Computed values

DFT (LDA) gives FePd2Pt in #69 (remark: doubtful: it includes the strain energy of another functional's geometry) a mixing energy relative to FePd3 and FePt3 in the Pmmm structure of -28.75 meV/atom.